DFT results

Compound; Space group; System; Functional; Result; lab value
AuSc2; Pnma; -; DFT-r2SCAN; "density 7.47 g/cc; decomposition energy (negative if stable) -91 meV atom⁻¹; atomisation energy per atom 4.52 eV per atom; DOS at the Fermi level 0.57 per eV per atom"; -
Cs2SiP2; Ibam; -; DFT-r2SCAN; "density 3.54 g/cc; decomposition energy (negative if stable) -118 meV atom⁻¹; atomisation energy per atom 3.19 eV per atom"; -
WMg3N4; Pmn21; -; DFT-r2SCAN; "density 5.07 g/cc; decomposition energy (negative if stable) -149 meV atom⁻¹; atomisation energy per atom 5.11 eV per atom"; -
Ag2HgGeSe4; P1; -; r²SCAN+rVV10; "density 6.60 g/cc; decomposition energy (negative if stable) 11 meV atom⁻¹; atomisation energy per atom 2.97 eV per atom"; -
CaCo4Te4O12Br2; C2/c; -; r²SCAN+U+rVV10; "density 5.05 g/cc; decomposition energy (negative if stable) -10 meV atom⁻¹"; -
Ti2La2O7; Cmc21; -; DFT-r2SCAN; "density 5.78 g/cc; decomposition energy (negative if stable) 7 meV atom⁻¹; atomisation energy per atom 7.00 eV per atom"; Ti2La2O7 (monoclinic layered perovskite, P21): density 5.78 g/cm³ (theoretical density from unit cell)
PdRhSb; P21/m; non-spin-polarized; DFT-r2SCAN; "density 10.52 g/cc; atomisation energy per atom 4.47 eV per atom; DOS at the Fermi level 0.206 per eV per atom"; -
Na3SbO4; P2/c; -; DFT-r2SCAN; "density 4.36 g/cc; decomposition energy (negative if stable) -95 meV atom⁻¹; atomisation energy per atom 3.97 eV per atom"; -
IrSc2O6; P321; -; DFT-r2SCAN; "density 5.97 g/cc; decomposition energy (negative if stable) 25 meV atom⁻¹; atomisation energy per atom 6.02 eV per atom"; -
Li5PS; P4/mmm; -; DFT-r2SCAN; "density 1.64 g/cc; decomposition energy (negative if stable) 50 meV atom⁻¹; atomisation energy per atom 3.09 eV per atom"; -
Gd; Fm-3m; -; DFT-r2SCAN; "density 7.98 g/cc; atomisation energy per atom 3.78 eV per atom"; "Gd (P63/mmc): cohesive energy 4.12 eV per atom (heat of atomization); Gd (hexagonal, P63/mmc): density 7.886 g/cm³"
ScTe; P63/mmc; -; DFT-r2SCAN; "density 5.64 g/cc; decomposition energy (negative if stable) 19 meV atom⁻¹; atomisation energy per atom 4.47 eV per atom; DOS at the Fermi level 0.59 per eV per atom"; ScTe (hexagonal, P63/mmc): density 5.65 g/cm³ (298 K)
Ir6MnRe; P4/mmm; -; DFT-r2SCAN; "density 20.45 g/cc; decomposition energy (negative if stable) -16 meV atom⁻¹; atomisation energy per atom 6.93 eV per atom; DOS at the Fermi level 0.61 per eV per atom"; -
θ-Ni2Si; P63/mmc; -; DFT-r2SCAN; "density 7.56 g/cc; decomposition energy (negative if stable) 50 meV atom⁻¹; atomisation energy per atom 5.14 eV per atom; DOS at the Fermi level 0.56 per eV per atom"; density 7.88 g/cm³ (θ, hexagonal, X-ray)
Ti2S3; C2/m; non-spin-polarized; DFT-r2SCAN; "density 3.65 g/cc; atomisation energy per atom 5.27 eV per atom; DOS at the Fermi level 0.608 per eV per atom"; Ti2S3 (cubic, Fd-3m): density 3.584 g/cm³
SnLi2Te3; Cc; -; DFT-r2SCAN; "density 4.34 g/cc; decomposition energy (negative if stable) -1 meV atom⁻¹; atomisation energy per atom 2.89 eV per atom"; -
Ni3K2F8; P21/c; -; r²SCAN+U; "density 3.71 g/cc; decomposition energy (negative if stable) 75 meV atom⁻¹"; -
Ta3Sr2NaO9; P-3m1; -; DFT-r2SCAN; "density 7.63 g/cc; decomposition energy (negative if stable) 26 meV atom⁻¹; atomisation energy per atom 6.68 eV per atom; DOS at the Fermi level 0.19 per eV per atom"; -
microcline (AlKSi3O8); -; -; DFT-r2SCAN; "density 2.54 g/cc; decomposition energy (negative if stable) -18 meV atom⁻¹; atomisation energy per atom 6.21 eV per atom"; density 2.56 g/cm³ (microcline, amazonite), cohesive energy 5.8108 eV per atom (microcline, 298 K, thermochemical)
SnLi2S3; C2/c; -; r²SCAN+rVV10; "density 3.53 g/cc; decomposition energy (negative if stable) -23 meV atom⁻¹; atomisation energy per atom 3.72 eV per atom"; density 3.507 g/cm³ (monoclinic, X-ray density)
Hf3TiC4; Cmmm; -; DFT-r2SCAN; "density 10.98 g/cc; decomposition energy (negative if stable) 39 meV atom⁻¹; atomisation energy per atom 7.80 eV per atom; DOS at the Fermi level 0.12 per eV per atom"; -
V5As3; P63/mcm; -; DFT-r2SCAN; "density 6.98 g/cc; decomposition energy (negative if stable) 107 meV atom⁻¹; atomisation energy per atom 4.49 eV per atom; DOS at the Fermi level 0.62 per eV per atom"; -
Mg2ZnO3; P-3m1; -; DFT-r2SCAN; "density 4.75 g/cc; decomposition energy (negative if stable) 34 meV atom⁻¹; atomisation energy per atom 4.73 eV per atom"; -
V2SnO6; C2/m; -; r²SCAN+U; "density 5.57 g/cc; decomposition energy (negative if stable) 44 meV atom⁻¹"; -
Nb4FeP; P4/mcc; -; DFT-r2SCAN; "density 8.02 g/cc; decomposition energy (negative if stable) 131 meV atom⁻¹; atomisation energy per atom 5.99 eV per atom; DOS at the Fermi level 0.80 per eV per atom"; -
FeSiB; C2/m; -; DFT-r2SCAN; "density 5.25 g/cc; decomposition energy (negative if stable) 58 meV atom⁻¹; atomisation energy per atom 5.35 eV per atom; DOS at the Fermi level 0.09 per eV per atom"; -
V3Ru4Si; P4/mmm; -; DFT-r2SCAN; "density 9.25 g/cc; decomposition energy (negative if stable) -3 meV atom⁻¹; atomisation energy per atom 5.96 eV per atom; DOS at the Fermi level 0.55 per eV per atom"; -
Mn4YBaP4; P4/mmm; -; DFT-r2SCAN; "density 5.14 g/cc; decomposition energy (negative if stable) 97 meV atom⁻¹; atomisation energy per atom 4.23 eV per atom; DOS at the Fermi level 0.29 per eV per atom"; -
AlHf2Si2; Pbam; -; DFT-r2SCAN; "density 8.76 g/cc; atomisation energy per atom 5.73 eV per atom; DOS at the Fermi level 0.529 per eV per atom"; -
HgCu2Br4; I-42m; -; r²SCAN+rVV10; "density 5.83 g/cc; decomposition energy (negative if stable) 39 meV atom⁻¹; atomisation energy per atom 2.54 eV per atom"; -
LaPS; Pnma; -; DFT-r2SCAN; "density 4.78 g/cc; decomposition energy (negative if stable) -66 meV atom⁻¹; atomisation energy per atom 5.33 eV per atom"; -
antiperovskite NiMn3N; -; -; DFT-r2SCAN; "density 6.75 g/cc; decomposition energy (negative if stable) 53 meV atom⁻¹; atomisation energy per atom 4.19 eV per atom; DOS at the Fermi level 0.56 per eV per atom"; -